First-principles data

PBEsol on HSE06 geometries predicts that an In-on-Hf substitution paired with the H interstitial in baddeleyite-type hafnium oxide (charge -1, spin 1/2, about C1 symmetry, nucleus: Hf with 7 O at 2.10 to 2.24 Å and 1 H at 2.38 Å, with the most spin) (remark: hardly checked against measurements for such a metal; this charge is never the stable one; the orbital term is left out, and may be large; the isotropic part lacks core polarization) has an isotropic component of the ¹⁷⁷Hf hyperfine tensor of 4.28 MHz and a dipolar ¹⁷⁷Hf hyperfine coupling constant T (A∥ = a_iso + 2T) of 6.48 MHz.